Simulation summary

Q: What does PBEsol give for a (100) slab of Hg2Se5Zn3 [Imm2] (6.2 Å film)?
A: The EA is 4.21 eV.

Q: What does HISS give for a (110) slab of CaS5Sn2 [P-1] (7.7 Å film)?
A: The EA is 5.31 eV.

Q: What does HSE06 give for the (010) surface of InGa2PSb2 [Cm] (4.2 Å film)?
A: The EA is 3.50 eV.

Q: What does r2SCAN give for a (110) slab of BiPSr2Zn [Cmc21] (8.5 Å film)?
A: The EA is 1.93 eV.

Task: estimate the LDA result for a nanosheet of Bi2F12Zn.
Answer: EA 7.96 eV

Q: What does PBEsol give for a (10-10) slab of MgO3Zn2 (about 10 Å thick ({211} on the underlying cubic axes), with Sn for the outermost Zn)?
A: The EA is 4.21 eV.

Q: What does r2SCAN give for a (100) slab of CaCs2I4 [I4/mmm] (12.1 Å film)?
A: The EA is 1.42 eV.

Q: What does HSE06 give for a (010) slab of BaCd2K2Te4 [C2/m] (9.2 Å film)?
A: The EA is 2.73 eV.

Q: What does WC give for a (001) slab of O4WZn2 [C2/c] (4.3 Å film) (remark: doubtful: the cells may differ in a second way, such as a distortion that only some of them made, so their differences needn't come from the stated change)?
A: The EA is 3.95 eV.

Task: estimate the LDA result for a nanosheet of MgO6Sn4Zn [Cm] (1 layer) (remark: doubtful).
Answer: EA 2.99 eV

Task: estimate the r2SCAN result for a (100) slab of As2SrZn2 [I4/mmm] (8.0 Å film).
Answer: EA 3.45 eV

Q: What does HSE06 give for a (11-20) slab of CoCuS2 [R-3m] (8.3 Å film)?
A: The EA is 4.90 eV.